Relaxed structures from a DFT study of SiH3SiHSiH3 adsorbed on Si-terminated tetragonal MoSi2(112) precovered with 14.5 F per nm²

They can include metastable forms and reference structures, such as a clean host or a free molecule. Learned potentials proposed many of the starting structures, and made any amorphous part.

A slab (F18H7Mo24Si63), relaxed in rev-vdW-DF2 with the first 48 atoms held:
112
Lattice="12.8556 0 0 -3.222 9.6417 0 0 0 27.5" pbc="T T F"
Si 3.178 3.18 6
Si 9.606 3.18 6
Si -0.039 6.394 6
Si 6.389 6.394 6
Si 3.172 9.608 6
Si 9.6 9.608 6
Si 5.609 2.397 6.673
Si 12.036 2.397 6.673
Si 2.392 5.611 6.673
Si 8.82 5.611 6.673
Si -0.825 8.825 6.673
Si 5.603 8.825 6.673
Mo 1.581 1.583 7.321
Mo 8.009 1.583 7.321
Mo 4.793 4.797 7.321
Mo 11.22 4.797 7.321
Mo 1.576 8.011 7.321
Mo 8.004 8.011 7.321
Si 3.982 0.769 7.968
Si 10.41 0.769 7.968
Si 0.765 3.983 7.968
Si 7.193 3.983 7.968
Si 3.977 7.197 7.968
Si 10.404 7.197 7.968
Si 3.196 3.199 8.641
Si 9.624 3.199 8.641
Si -0.02 6.413 8.641
Si 6.407 6.413 8.641
Si 3.191 9.627 8.641
Si 9.619 9.627 8.641
Mo 5.597 2.385 9.289
Mo 12.024 2.385 9.289
Mo 2.38 5.599 9.289
Mo 8.808 5.599 9.289
Mo -0.836 8.813 9.289
Mo 5.591 8.813 9.289
Si 1.57 1.571 9.937
Si 7.997 1.571 9.937
Si 4.781 4.785 9.937
Si 11.209 4.785 9.937
Si 1.564 7.999 9.937
Si 7.992 7.999 9.937
Si 4 0.787 10.609
Si 10.428 0.787 10.609
Si 0.784 4.001 10.609
Si 7.212 4.001 10.609
Si 3.995 7.215 10.609
Si 10.423 7.215 10.609
Mo 3.181 3.177 11.218
Mo 9.59 3.174 11.237
Mo -0.021 6.391 11.233
Mo 6.399 6.395 11.224
Mo 3.166 9.601 11.22
Mo 9.586 9.611 11.193
Si 5.532 2.4 11.9
Si -0.831 8.834 11.948
Si 11.948 2.407 12.004
Si 2.382 5.556 12.027
Si 8.801 5.585 12.037
Si 5.613 8.728 12.015
Si 4.804 4.824 12.407
Si 7.985 1.521 12.486
Si -1.582 4.85 12.511
Si 8.056 8.045 12.517
Si 1.551 1.554 12.611
Si 1.588 8.008 12.636
Mo 4.024 0.816 13.153
Mo 10.405 0.822 13.22
Mo 0.799 3.984 13.175
Mo 7.191 4.011 13.234
Mo -2.376 7.288 13.177
Mo 4.056 7.209 13.275
Si 3.15 9.57 13.726
Si 9.544 9.597 13.715
Si -0.061 6.454 13.766
Si 2.816 2.786 14.339
Si 5.797 2.252 14.496
Si 8.782 2.554 14.473
Si 5.687 5.611 14.459
F 3.853 3.926 14.984
Si 8.251 5.393 15.043
F 9.805 6.012 14.974
Si 11.388 2.119 15.099
F -0.037 2.957 15.067
Si 1.543 5.381 15.125
F 2.898 6.416 15.095
F 6.305 9.348 15.077
F -0.025 9.403 15.084
F 7.585 6.906 15.223
Si -1.37 8.437 15.293
F 10.53 3.533 15.436
Si 4.995 8.379 15.422
F 2.332 2.204 15.781
F 8.506 2.049 15.98
F 5.513 5.333 16.035
F 5.663 2.172 16.094
F 3.881 9.33 16.143
F -2.31 9.391 16.208
F 11.444 1.424 16.527
F 8.273 4.856 16.544
F -0.872 7.438 16.456
F 5.534 7.698 16.759
Si 1.272 5.286 17.473
H 10.871 5.292 17.616
H 4.202 3.926 17.825
H 1.6 6.715 17.796
H -0.936 3.235 18.415
Si -0.834 4.719 18.36
H 2.334 2.493 18.531
Si 2.874 3.88 18.489
H -0.802 5.262 19.75
H 2.982 4.409 19.884

A slab (F18H7Mo24Si63), relaxed in rev-vdW-DF2 with the first 48 atoms held:
112
Lattice="12.8556 0 0 -3.222 9.6417 0 0 0 27.5" pbc="T T F"
Si 3.178 3.18 6
Si 9.606 3.18 6
Si -0.039 6.394 6
Si 6.389 6.394 6
Si 3.172 9.608 6
Si 9.6 9.608 6
Si 5.609 2.397 6.673
Si 12.036 2.397 6.673
Si 2.392 5.611 6.673
Si 8.82 5.611 6.673
Si -0.825 8.825 6.673
Si 5.603 8.825 6.673
Mo 1.581 1.583 7.321
Mo 8.009 1.583 7.321
Mo 4.793 4.797 7.321
Mo 11.22 4.797 7.321
Mo 1.576 8.011 7.321
Mo 8.004 8.011 7.321
Si 3.982 0.769 7.968
Si 10.41 0.769 7.968
Si 0.765 3.983 7.968
Si 7.193 3.983 7.968
Si 3.977 7.197 7.968
Si 10.404 7.197 7.968
Si 3.196 3.199 8.641
Si 9.624 3.199 8.641
Si -0.02 6.413 8.641
Si 6.407 6.413 8.641
Si 3.191 9.627 8.641
Si 9.619 9.627 8.641
Mo 5.597 2.385 9.289
Mo 12.024 2.385 9.289
Mo 2.38 5.599 9.289
Mo 8.808 5.599 9.289
Mo -0.836 8.813 9.289
Mo 5.591 8.813 9.289
Si 1.57 1.571 9.937
Si 7.997 1.571 9.937
Si 4.781 4.785 9.937
Si 11.209 4.785 9.937
Si 1.564 7.999 9.937
Si 7.992 7.999 9.937
Si 4 0.787 10.609
Si 10.428 0.787 10.609
Si 0.784 4.001 10.609
Si 7.212 4.001 10.609
Si 3.995 7.215 10.609
Si 10.423 7.215 10.609
Mo 3.182 3.18 11.219
Mo 9.608 3.189 11.22
Mo -0.027 6.409 11.24
Mo 6.392 6.395 11.219
Mo 3.169 9.605 11.222
Mo 9.6 9.607 11.214
Si -0.901 8.837 11.906
Si 5.564 2.338 12.037
Si 11.985 2.368 12.036
Si 2.41 5.539 11.969
Si 5.55 8.775 11.963
Si 8.773 5.564 12.054
Si 1.592 1.605 12.448
Si 8.046 1.645 12.465
Si -1.586 4.848 12.508
Si 4.848 4.813 12.462
Si 1.578 8.003 12.488
Si 8.014 8.035 12.456
Mo 0.829 4.013 13.147
Mo 3.978 0.742 13.224
Mo 10.408 0.766 13.22
Mo 7.205 4.006 13.248
Mo 3.965 7.208 13.185
Mo -2.41 7.265 13.161
Si -0.065 6.334 13.838
Si 2.58 2.675 14.364
Si 9.167 2.681 14.418
Si 9.083 9.017 14.395
Si 5.634 5.927 14.48
Si -0.629 8.691 14.504
Si 2.626 8.972 14.491
Si 2.227 5.831 14.637
Si 5.474 8.986 14.576
F 10.281 3.847 14.925
F 7.201 0.403 15.046
Si 11.707 1.821 15.039
F 6.349 2.885 15.026
F -0.215 3.215 14.994
Si 8.243 5.351 15.049
F 9.651 6.248 15.016
F 0.353 0.852 15.117
Si 4.952 1.99 15.068
F 7.247 6.79 15.134
F 4.056 3.541 15.153
F 8.673 2.263 15.901
F 2.107 2.358 15.89
H -0.888 5.814 15.882
F 8.805 8.556 15.922
F 5.349 5.51 16.02
F 2.159 8.645 16.005
F -0.798 8.685 16.109
F 5.728 8.655 16.13
F 4.934 1.633 16.616
F 11.381 1.806 16.594
F 8.226 4.964 16.59
Si 2.008 5.677 17.032
Si -0.332 5.617 17.286
H 2.548 6.963 17.559
H -0.816 4.282 17.738
H 4.422 3.817 18.099
H -0.881 6.706 18.141
H 2.222 2.771 18.445
Si 2.988 4.044 18.42
H 2.88 4.71 19.755

A slab (F18H7Mo24Si63), relaxed in rev-vdW-DF2 with the first 48 atoms held:
112
Lattice="12.8556 0 0 -3.222 9.6417 0 0 0 27.5" pbc="T T F"
Si 3.178 3.18 6
Si 9.606 3.18 6
Si -0.039 6.394 6
Si 6.389 6.394 6
Si 3.172 9.608 6
Si 9.6 9.608 6
Si 5.609 2.397 6.673
Si 12.036 2.397 6.673
Si 2.392 5.611 6.673
Si 8.82 5.611 6.673
Si -0.825 8.825 6.673
Si 5.603 8.825 6.673
Mo 1.581 1.583 7.321
Mo 8.009 1.583 7.321
Mo 4.793 4.797 7.321
Mo 11.22 4.797 7.321
Mo 1.576 8.011 7.321
Mo 8.004 8.011 7.321
Si 3.982 0.769 7.968
Si 10.41 0.769 7.968
Si 0.765 3.983 7.968
Si 7.193 3.983 7.968
Si 3.977 7.197 7.968
Si 10.404 7.197 7.968
Si 3.196 3.199 8.641
Si 9.624 3.199 8.641
Si -0.02 6.413 8.641
Si 6.407 6.413 8.641
Si 3.191 9.627 8.641
Si 9.619 9.627 8.641
Mo 5.597 2.385 9.289
Mo 12.024 2.385 9.289
Mo 2.38 5.599 9.289
Mo 8.808 5.599 9.289
Mo -0.836 8.813 9.289
Mo 5.591 8.813 9.289
Si 1.57 1.571 9.937
Si 7.997 1.571 9.937
Si 4.781 4.785 9.937
Si 11.209 4.785 9.937
Si 1.564 7.999 9.937
Si 7.992 7.999 9.937
Si 4 0.787 10.609
Si 10.428 0.787 10.609
Si 0.784 4.001 10.609
Si 7.212 4.001 10.609
Si 3.995 7.215 10.609
Si 10.423 7.215 10.609
Mo 3.197 3.177 11.242
Mo 6.386 6.382 11.235
Mo 3.178 9.606 11.215
Mo 9.591 9.607 11.237
Mo 9.591 3.179 11.251
Mo -0.027 6.42 11.285
Si 2.365 5.598 11.948
Si 5.566 8.768 11.882
Si 5.605 2.319 11.986
Si 12.004 2.354 12.03
Si 8.759 5.545 12.048
Si -0.905 8.836 12.026
Si 7.996 1.581 12.437
Si 1.6 8.044 12.45
Si 8.019 7.995 12.431
Si 1.625 1.619 12.511
Si 4.793 4.756 12.51
Si 11.219 4.793 12.477
Mo 0.813 4.022 13.109
Mo 4.057 0.766 13.208
Mo 10.389 0.78 13.237
Mo 4.018 7.226 13.188
Mo 10.407 7.26 13.226
Mo 7.197 3.997 13.28
Si 3.16 3.108 13.789
Si -0.211 6.168 13.852
Si 8.982 2.559 14.377
Si 8.835 9.045 14.424
Si 5.662 5.896 14.46
Si 2.646 8.805 14.469
Si 5.565 8.846 14.458
Si 2.717 5.289 14.643
Si 11.473 2.157 15.032
F 0.102 2.932 15.003
Si 5.313 1.731 15.081
F 6.129 3.168 15.122
Si 8.223 5.311 15.101
F 9.682 6.097 15.074
F 0.472 6.97 15.134
Si -1.483 8.631 15.073
F -0.082 9.514 15.079
F 0.86 0.458 15.22
F 10.642 3.647 15.159
F 7.293 6.76 15.265
F 6.744 0.86 15.389
F 8.675 2.295 15.944
F 5.35 5.463 15.995
F 2.225 8.533 16.002
F 8.615 8.67 15.981
F 5.541 8.764 16.065
F 4.645 1.722 16.526
F 11.482 1.716 16.561
F 8.198 4.858 16.624
H -0.803 5.179 16.571
F -1.52 8.104 16.573
Si 2.431 5.303 17.023
H 2.935 6.657 17.404
Si 0.171 5.111 17.698
H 4.985 3.745 18.335
H 2.895 2.432 18.361
H 0.003 3.788 18.37
Si 3.504 3.788 18.465
H -0.125 6.209 18.663
H 3.14 4.363 19.798

A slab (F18Mo24Si60), relaxed in rev-vdW-DF2 with the first 48 atoms held:
102
Lattice="12.8556 0 0 -3.222 9.6417 0 0 0 27.5" pbc="T T F"
Si 3.178 3.18 6
Si 9.606 3.18 6
Si -0.039 6.394 6
Si 6.389 6.394 6
Si 3.172 9.608 6
Si 9.6 9.608 6
Si 5.609 2.397 6.673
Si 12.036 2.397 6.673
Si 2.392 5.611 6.673
Si 8.82 5.611 6.673
Si -0.825 8.825 6.673
Si 5.603 8.825 6.673
Mo 1.581 1.583 7.321
Mo 8.009 1.583 7.321
Mo 4.793 4.797 7.321
Mo 11.22 4.797 7.321
Mo 1.576 8.011 7.321
Mo 8.004 8.011 7.321
Si 3.982 0.769 7.968
Si 10.41 0.769 7.968
Si 0.765 3.983 7.968
Si 7.193 3.983 7.968
Si 3.977 7.197 7.968
Si 10.404 7.197 7.968
Si 3.196 3.199 8.641
Si 9.624 3.199 8.641
Si -0.02 6.413 8.641
Si 6.407 6.413 8.641
Si 3.191 9.627 8.641
Si 9.619 9.627 8.641
Mo 5.597 2.385 9.289
Mo 12.024 2.385 9.289
Mo 2.38 5.599 9.289
Mo 8.808 5.599 9.289
Mo -0.836 8.813 9.289
Mo 5.591 8.813 9.289
Si 1.57 1.571 9.937
Si 7.997 1.571 9.937
Si 4.781 4.785 9.937
Si 11.209 4.785 9.937
Si 1.564 7.999 9.937
Si 7.992 7.999 9.937
Si 4 0.787 10.609
Si 10.428 0.787 10.609
Si 0.784 4.001 10.609
Si 7.212 4.001 10.609
Si 3.995 7.215 10.609
Si 10.423 7.215 10.609
Mo 3.181 3.18 11.228
Mo 9.607 3.186 11.225
Mo -0.027 6.404 11.24
Mo 6.387 6.396 11.225
Mo 3.166 9.598 11.23
Mo 9.6 9.611 11.221
Si 2.429 5.532 11.855
Si -0.907 8.842 11.909
Si 5.552 8.783 11.941
Si 5.562 2.329 12.044
Si 11.978 2.362 12.02
Si 8.772 5.564 12.053
Si 1.598 1.612 12.459
Si 8.04 1.64 12.47
Si -1.597 4.841 12.506
Si 4.856 4.796 12.466
Si 1.558 8.014 12.509
Si 8.01 8.033 12.457
Mo 10.401 0.764 13.224
Mo 0.83 4.023 13.175
Mo 7.21 4.006 13.249
Mo 3.985 7.211 13.206
Mo -2.418 7.268 13.159
Mo 3.973 0.739 13.253
Si -0.102 6.376 13.789
Si 2.227 5.845 14.269
Si 2.565 2.646 14.42
Si 9.158 2.669 14.423
Si 5.702 5.923 14.45
Si 9.077 9.017 14.397
Si -0.642 8.697 14.534
Si 2.622 8.976 14.532
Si 5.491 8.98 14.586
F 10.261 3.845 14.939
Si 11.694 1.817 15.05
F 6.333 2.905 15.034
F -0.241 3.216 14.984
F 9.677 6.243 15.033
F 7.163 0.387 15.103
F 0.345 0.856 15.119
Si 4.948 1.999 15.094
Si 8.279 5.337 15.056
F 7.273 6.783 15.133
F 4.016 3.538 15.173
F 8.655 2.247 15.899
F 2.072 2.378 15.94
F 8.8 8.559 15.923
F 5.353 5.509 15.971
F 2.182 8.478 16.008
F -0.821 8.646 16.131
F 5.75 8.655 16.138
F 4.939 1.632 16.636
F 11.366 1.81 16.6
F 8.231 4.948 16.592
